First-principles data

formula; space group; case; method; remark; result
Ta6Zn2GaAl3; C2; -; GGA-PBEsol; -; average volume per atom 16.1 Å³ per atom
CoRu₄Mo; #146; +1.6% biaxial strain in the (0001) plane; GGA-PBEsol; without LO-TO splitting; top zone-centre optical mode 254 cm-1